Task: estimate the PET-OMAD-S (machine-learned potential) result for In7N3As3Sb [Imm2].
Answer: volume 22.7 Å³/atom

Task: estimate the PBEsol+D3 result for Cs2SbO3F [I4mm].
Answer: volume 17.8 Å³/atom

Task: estimate the r2SCAN result for SrCaRh3Mg [R3m, #160].
Answer: volume 19.3 Å³/atom

Q: What does r2SCAN give for Zr3PtRh2Zn3 [P-62m]?
A: The volume is 17.0 Å³/atom.